- SiGe (Cm): Tersoff (force field) V/N 21.3 A^3/atom
- GeSi5N8 (I-4), +1% biaxial strain in the (001) plane: DFT-PBEsol V/N 10.0 A^3/atom